* InGa6As5Sb2 in Imm2, +1% biaxial strain in the (001) plane: r²SCAN frequency of the lowest Γ-point optical mode (negative values denote imaginary frequencies) 36.08 cm-1
* triclinic TeAt in P1̄, #2: rVV10 theoretical energy band gap 0.00 eV
* cubic LaPt₃B in Pm3̄m, #221: BLYP density of states N(E) averaged over approximately EF ± 0.2 eV 0.769 states/eV per atom
* hexagonal InSnSb in P6₃mc, #186, -2.4% uniaxial strain along [0001]: LDA cell volume per atom 28.0 Å³/atom
* tetragonal Li₂AgSbS₄ in I4̄2m, #121: DD-RSH-CAM theoretical smallest valence-to-conduction band gap at the same k-point 3.172 eV
* CaZrIr2Al in I-4m2: SOGGA11 density of states N(E) averaged over approximately EF ± 0.2 eV 0.516 states/eV per atom
* Y4InGaN6 in P2/m: LMBJ theoretical energy band gap 2.03 eV
* monoclinic Sr₂SiGeO₆ in P2₁, #4, on the lattice of Ba2SiGeO6: HSE theoretical energy band gap 5.37 eV
* tetragonal CsCuCl₂ in P4/nmm, #129: LDA cell volume per atom 24.7 Å³/atom
* tetragonal In₄PAsSb₂ in I4̄2m, #121: r²SCAN ΔHf -0.28 eV per atom
* tetragonal Hf₂MoAu in P4/mmm, #123: HSE12s frequency of the lowest Γ-point optical mode (negative values denote imaginary frequencies) 68.69 cm-1
* monoclinic Hf₂SnPtS₈ in C2/m, #12: MACE-MPA-0 (machine-learned potential) cell volume per atom 22.7 Å³/atom